DFT (r2SCAN) predicts that tetragonal Os3V2 (space group I4/mmm, tetragonal) has a lowest zone-centre optic mode frequency (negative when imaginary) of 65.16 cm-1. DFT (r2SCAN) gives tetragonal CdCuAgSiSe4 (space group I-4, tetragonal) (+3.6% [110] uniaxial strain) (remark: without LO-TO splitting) an ω_max(Γ) of 390 cm-1. hybrid DFT (HSE06) predicts that orthorhombic Al7Ag (space group Fmmm, orthorhombic) (remark: doubtful: it includes the strain energy of another functional's geometry) has a formation enthalpy of 0.02 eV per atom. DFT (PBEsol) gives orthorhombic CuIrTa (space group Cmcm, orthorhombic) (remark: without LO-TO splitting) an ω_max(Γ) of 274 cm-1.